Computed values

one-shot HSE06 on r2SCAN+rVV10 orbitals and geometries run on freestanding (100)-oriented nonpolar Pbcn Hf₀.₅Zr₀.₅O₂ thin film with a thickness of 6 cation layers, indexing cell: 4.9 × 5.7 × 5.2 Å, cation order: alternating Hf/Zr planes, H₂O coverage: 2 per 30 Å² cell on each face (remark: not checked against measurements; sensitive to the arrangement of H) finished: ionisation potential shift relative to the clean slab (measured from the bulk valence band maximum, averaged over the two faces) = -0.43 eV
harmonic transition-state theory on optB88-vdW//rev-vdW-DF2 run on reaction Sc(MeCp)* → Sc(cyclo[C(CH2)CHCHCHCH])* + H* on Al/Sc-terminated Al3Sc(111) (remark: the same calculation in rev-vdW-DF2 missed its lab check on barriers; the barrier may be too low, as DFT didn't follow the whole path) finished: log10 k_fwd (s⁻¹) at 200 °C = 3.3, log10 k_fwd (s⁻¹) at 300 °C = 4.9, log10 k_fwd (s⁻¹) at 400 °C = 6.1, log10 kb (s⁻¹ per site, unit coverages) at 300 °C = 6.8
r2SCAN with semicore states run on amorphous multicomponent oxide with In, Ga and Zn cations in a mole ratio of 4:1:1, O atom (bonded to 2 In and 2 Ga at 1.90 to 2.27 Å), undefected host, quenched structure no. 4 (remark: such values missed their lab check; a learned potential made the glass) finished: C_Q (e²qQ/h) of ¹⁷O = 4.10 MHz
r2SCAN on HSE06 geometries run on α-quartz SiO₂, N replacing O adjacent to the F interstitial, charge -1, spin 1/2, about C1 symmetry, nucleus: O with 2 Si at 1.61 to 1.62 Å, 2.8 Å from the atom with the most spin finished: CQ(¹⁷O) = -5.38 MHz, net spin within the atom's Voronoi cell = 0.017 electrons
PBEsol on HSE06 geometries run on B4 ZnO, Co replacing Zn, charge +1, spin 2, about Cs symmetry, nucleus: Co with 4 O at 1.86 to 1.89 Å, part of the defect and with the most spin (remark: not checked against measurements; not a gapped ground state in this method) finished: ⁵⁹Co nuclear quadrupole coupling constant = 36.6 MHz
r²SCAN run on amorphous In-Zn-O with In:Zn = 1:3, In atom (bonded to 5 O; to 6 O without the defect; 2.67 Å from the defect) at interstitial H (charge -1; as H on metal; nearest metals Zn at 1.7 Å, Zn at 1.8 Å, In at 2.7 Å, Zn at 2.7 Å and Zn at 2.9 Å) (remark: such values missed their lab check, which had only other elements; a learned potential made the glass; usually not the lowest form at this charge) finished: ¹¹⁵In quadrupolar coupling constant C_Q = -267 MHz, ηQ = 0.52
rev-vdW-DF2 run on reaction Hdmap* → dmap* + H* on Al/Ni-terminated NiAl(110), Hdmap: 1-dimethylamino-2-propanol, dmap: 1-dimethylamino-2-propoxide (remark: this method missed its lab check) finished: Ea from the adsorbed reactant = 0.32 eV, transition-state energy relative to the gas-phase reactant = -0.78 eV
HSE06 on r2SCAN geometries run on amorphous In-Zn oxide (In:Zn = 2:1), metal with a share of the trapped electrons at an O vacancy (charge 0) (remark: such values missed their lab check, which had only other elements; a learned potential made the glass; some sites may ionize in a larger cell) finished: 7-site mean of the magnitude of C_Q = eQV_zz/h for In-115 where the atom in question is In = 207 MHz, min abs(C_Q) for ¹¹⁵In over 7 sites where that atom is In = 143 MHz, maximum magnitude of the ¹¹⁵In quadrupolar coupling constant C_Q over 7 In sites = 258 MHz, 1σ spread in the magnitude of C_Q(¹¹⁵In) across 7 In sites = 45 MHz